With one-shot HSE06 on r²SCAN+rVV10 orbitals and geometries, we obtain for a free-standing (110) film of 8 cation layers cut from tetragonal (P42/nmc) ZrO2 (indexed on a 3.6 × 3.6 × 5.2 Å cell, in-plane lattice relaxed, with areas as cut, bare) (remark: this method missed its lab check; the k-mesh can miss a band edge) an ionisation energy (from the bulk band edge, mean of both faces) of 8.90 eV.
With one-shot HSE06 on r²SCAN+rVV10 orbitals and geometries, we obtain for a free-standing Hf₀.₅Zr₀.₅O₂ slab (parent phase: tetragonal P42/nmc, orientation: (100), cation layers: 8) (1×2 periodicity, adsorbate-free, plane-by-plane Hf/Zr alternation, hkl relative to a 3.6 × 3.6 × 5.2 Å cell) (remark: not checked against measurements; the film left that phase as it relaxed, and what it became depends on the search; the k-mesh can miss a band edge) an ionisation energy (mean of both faces) of 6.73 eV, an electron affinity (mean of both faces) of 1.50 eV and a calculated band gap (counting any surface states) of 5.23 eV.
Calculations on a substrate-free HfO₂ film with a thickness of 4 cation layers, cut parallel to the (111) plane of the polar Pca21 crystal (bulk polarization along c, pristine surfaces) with HSE06 on r²SCAN+rVV10 geometries (remark: not checked against measurements; the k-mesh can miss a band edge) yield an ionisation energy (polarization's positive face) of 6.09 eV, an ionisation energy (polarization's negative face) of 7.96 eV, an electron affinity (polarization's positive face) of 1.85 eV, an electron affinity (polarization's negative face) of 3.72 eV and a calculated band gap (counting any surface states) of 4.23 eV.
With r²SCAN+rVV10, we obtain for a free-standing (0001) film of 8 cation layers cut from α (corundum, R-3c) Ga2O3 (indexed on a 5.0 × 5.0 × 13.4 Å cell, bare) (remark: not checked against measurements; the k-mesh can miss a band edge) an ionisation energy (mean of both faces) of 7.11 eV, an electron affinity (mean of both faces) of 3.61 eV and a calculated band gap (counting any surface states) of 3.50 eV.
Calculations on an isolated slab of 4 cation layers cleaved from bulk rutile TiO₂ (P42/mnm) along the (110) plane (2×1 cell, with 2 × (O replaced by 2 F) on each face per 38 Å² cell) with r²SCAN+rVV10 (remark: not checked against measurements; the k-mesh can miss a band edge) yield an ionisation energy (mean of both faces) of 9.03 eV, an electron affinity (mean of both faces) of 6.72 eV and a calculated band gap (counting any surface states) of 2.31 eV.
With one-shot HSE06 on r²SCAN+rVV10 orbitals and geometries, we obtain for an isolated slab of 4 cation layers cleaved from bulk rutile GeO₂ (P42/mnm) along the (110) plane (2×1 cell, with 2 × (O replaced by 2 F) on each face per 36 Å² cell) (remark: not checked against measurements; the k-mesh can miss a band edge) an ionisation energy (mean of both faces) of 10.68 eV, an electron affinity (mean of both faces) of 6.76 eV and a calculated band gap (counting any surface states) of 3.92 eV.
With one-shot HSE06 on r²SCAN+rVV10 orbitals and geometries, we obtain for a free-standing (0001) film of 10 cation layers cut from layered hexagonal (P63/mmc) GaN (indexed on a 3.3 × 3.3 × 4.7 Å cell, bare) (remark: not checked against measurements; the k-mesh can miss a band edge) an ionisation energy (mean of both faces) of 5.74 eV, an electron affinity (mean of both faces) of 2.91 eV and a calculated band gap (counting any surface states) of 2.83 eV.
With HSE06 on r²SCAN+rVV10 geometries, we obtain for a freestanding (100)-oriented film of rocksalt MgO (Fm-3m, 5 cation layers thick) (clean surface) (remark: this method missed its lab check; the k-mesh can miss a band edge) an ionisation energy (from the bulk band edge, mean of both faces) of 6.07 eV.
With one-shot HSE06 on r²SCAN+rVV10 orbitals and geometries, we obtain for a free-standing (1̄11) slab of monoclinic (P21/c) HfO₂ with 6 cation layers (2 substitutional In (Hf site, central layers) and 1 V_O per 44 Å² supercell, clean slab) (remark: not checked against measurements; the k-mesh can miss a band edge) an ionisation energy (face with the higher vacuum level) of 7.59 eV, an ionisation energy (face with the lower vacuum level) of 7.47 eV, an electron affinity (face with the higher vacuum level) of 3.39 eV, an electron affinity (face with the lower vacuum level) of 3.27 eV and a calculated band gap (counting any surface states) of 4.20 eV.